With GGA-PBE, we obtain for MgAl2 in Cmmm an average volume per atom of 18 A^3/atom.